Pb₂TiNbO₆ (P4/mmm) was studied in DFT-PBEsol, where its ρ_calc equals 8.569 g/cm^3, its average nearest-neighbor distance equals 2.129 Å, its unit-cell parameter a equals 3.982 Å, its c lattice constant equals 7.956 Å and its average distance from the Pb site to its 12 nearest neighbors equals 2.817 Å.
Within DFT-PBEsol, HfSnO₄ (Pmc2₁) is found to have a ρ_calc of 5.348 g/cm^3, an average nearest-neighbor distance of 1.977 Å, a unit-cell parameter a of 3.931 Å and an average distance from the Sn site to its 5 nearest neighbors of 2.027 Å.
Cr₃GeN (R-3m) was studied in DFT-PBE, where its ρ_calc equals 7.085 g/cm^3, its average nearest-neighbor distance equals 2.080 Å, its unit-cell parameter a equals 5.461 Å, its c lattice constant equals 6.606 Å and its average distance from the Ge site to its 12 nearest neighbors equals 2.719 Å.
Within DFT-PBEsol, GaSn₂ (P2) is found to have a ρ_calc of 7.037 g/cm^3, an average nearest-neighbor distance of 2.875 Å, a unit-cell parameter a of 3.103 Å, a cell parameter along the b axis of 22.18 Å, a c lattice constant of 4.477 Å and a β angle of the conventional unit cell of 109.8 degrees.
face-centered cubic cesium was studied in DFT-PBEsol, where its ρ_calc equals 2.014 g/cm^3, its average nearest-neighbor distance equals 5.371 Å, its unit-cell parameter a equals 7.596 Å and its average distance from the Cs site to its 12 nearest neighbors equals 5.371 Å. When Cs (Im-3m) is measured, the density is 1.873 g/cm³ (at STP).
Within DFT-PBE, ZrSi₃O₈ (P2/m) is found to have a ρ_calc of 4.549 g/cm^3, an average nearest-neighbor distance of 1.835 Å, a unit-cell parameter a of 4.380 Å, a cell parameter along the b axis of 2.831 Å, a c lattice constant of 8.934 Å and a β angle of the conventional unit cell of 90.20 degrees.
ordered W₀.₅Mo₀.₅N (P6₃/mmc) was studied in DFT-PBE, where its ρ_calc equals 12.57 g/cm^3 and its average nearest-neighbor distance equals 2.176 Å.
Bi₃InN₄ (Pmmm) was studied in DFT-PBEsol, where its ρ_calc equals 10.65 g/cm^3, its average nearest-neighbor distance equals 2.437 Å, its unit-cell parameter a equals 3.506 Å, its cell parameter along the b axis equals 5.022 Å, its c lattice constant equals 7.068 Å and its average distance from the Bi site to its 6 nearest neighbors equals 2.526 Å.
LiAgCl₂ (P4/mmm) was studied in DFT-PBEsol, where its ρ_calc equals 4.045 g/cm^3, its average nearest-neighbor distance equals 2.670 Å, its unit-cell parameter a equals 3.777 Å, its c lattice constant equals 5.345 Å and its average distance from the Li site to its 6 nearest neighbors equals 2.671 Å.
pentlandite nonacobalt octasulfide (+0.75% biaxial strain in the (110) plane) was studied in DFT-r2SCAN, where its ρ_calc equals 5.648 g/cm^3, its average nearest-neighbor distance equals 2.132 Å, its shortest S–neighbor distance in the first coordination shell equals 2.086 Å, its distance from sulfur to the furthest atom in its first coordination sphere equals 2.348 Å and its strain along the (110) plane normal equals -0.588 %. When unstrained Co9S8 (Fm-3m) is measured, the density is 5.321 g/cm³ (pycnometry).
beta-tin nitride was studied in DFT-PBEsol, where its ρ_calc equals 5.901 g/cm^3, its average nearest-neighbor distance equals 2.030 Å, its unit-cell parameter a equals 8.831 Å, its c lattice constant equals 3.435 Å and its average distance from the Sn site to its 4 nearest neighbors equals 2.040 Å. Experiment gives Sn3N4 (γ, spinel, Fd-3m) a density of 7.42 g/cm³.
Within r2SCAN+D3(BJ), WNb₂ReS₈ (Pmm2) is found to have a ρ_calc of 6.113 g/cm^3, an average nearest-neighbor distance of 2.408 Å, a unit-cell parameter a of 3.225 Å, a cell parameter along the b axis of 12.23 Å, a c lattice constant of 5.596 Å and an average distance from the Nb site to its 6 nearest neighbors of 2.449 Å.
Within DFT-PBEsol, GaAl₂N₃ (P6₃mc) is found to have a ρ_calc of 4.258 g/cm^3, an average nearest-neighbor distance of 1.905 Å, a unit-cell parameter a of 3.136 Å and a c lattice constant of 15.18 Å.
Within DFT-PBEsol, PbSiBi₂ (P3m1) is found to have a ρ_calc of 8.200 g/cm^3, an average nearest-neighbor distance of 2.953 Å, a unit-cell parameter a of 4.724 Å, a c lattice constant of 6.844 Å and an average distance from the Bi site to its first coordination shell of 2.893 Å.
Within DFT-PBE, BaCaFeNbO6 (F-43m) is found to have a ρ_calc of 5.374 g/cm^3, an average nearest-neighbor distance of 2.167 Å, a unit-cell parameter a of 8.050 Å and an average distance from the Ba site to its 12 nearest neighbors of 2.846 Å.
InCu (P4/mmm) was studied in DFT-PBE, where its ρ_calc equals 8.343 g/cm^3, its average nearest-neighbor distance equals 2.871 Å, its unit-cell parameter a equals 3.081 Å, its c lattice constant equals 3.739 Å and its average distance from the In site to its 12 nearest neighbors equals 2.941 Å.
ordered Mg₀.₅Zn₀.₅Se (P3m1) (P3m1 order with 38% unlike pairs) was studied in DFT-PBE, where its ρ_calc equals 4.081 g/cm^3, its average nearest-neighbor distance equals 2.513 Å, its unit-cell parameter a equals 4.139 Å and its c lattice constant equals 27.16 Å.
Within DFT-PBEsol, Fe₂Pt₃Pd₃ (P4mm) is found to have a ρ_calc of 14.90 g/cm^3, an average nearest-neighbor distance of 2.708 Å, a unit-cell parameter a of 3.842 Å, a c lattice constant of 7.671 Å and an average distance from the Pd site to its 12 nearest neighbors of 2.713 Å.
Within DFT-PBE, Cs2RbGaF6 (Fm-3m) is found to have a ρ_calc of 4.348 g/cm^3, an average nearest-neighbor distance of 2.305 Å, a unit-cell parameter a of 9.350 Å and an average distance from the Rb site to its 6 nearest neighbors of 2.722 Å. In the lab, Cs2RbGaF6 (Fm-3m) shows a = 9.129 Å (cubic Fm-3m).
Within PBE+D3(BJ), Ba₂AuInCl₈ (P4mm) is found to have a ρ_calc of 4.153 g/cm^3, an average nearest-neighbor distance of 2.719 Å, a unit-cell parameter a of 5.012 Å, a c lattice constant of 13.85 Å and an average distance from the In site to its 5 nearest neighbors of 2.525 Å.
gamma′-AlNi₃ was studied in DFT-PBEsol, where its ρ_calc equals 7.739 g/cm^3, its average nearest-neighbor distance equals 2.488 Å, its unit-cell parameter a equals 3.519 Å and its average distance from the Al site to its 12 nearest neighbors equals 2.488 Å. Experiment gives it a density of 7.5 g/cm³ and a = 3.577 Å (L1_2, powder, 298 K, annealed, X-ray diffraction).
Within PBE+D3(BJ), ScSbSeTe₂ (R3m) is found to have a ρ_calc of 5.998 g/cm^3, an average nearest-neighbor distance of 2.858 Å, a unit-cell parameter a of 4.056 Å, a c lattice constant of 29.20 Å and an average distance from the Sc site to its 6 nearest neighbors of 2.827 Å.
Within DFT-PBE, Ba₂ZrTiO₆ (P4mm) is found to have a ρ_calc of 5.957 g/cm^3, an average nearest-neighbor distance of 2.196 Å, a unit-cell parameter a of 4.152 Å, a c lattice constant of 8.245 Å and a shortest distance between titanium and a neighbouring atom of 1.924 Å.
CrMoN2 (R-3m) was studied in DFT-PBE (remark: not the ground state), where its ρ_calc equals 7.622 g/cm^3, its average nearest-neighbor distance equals 2.096 Å, its unit-cell parameter a equals 2.946 Å, its c lattice constant equals 15.30 Å and its average distance from the Cr site to its 6 nearest neighbors equals 2.066 Å.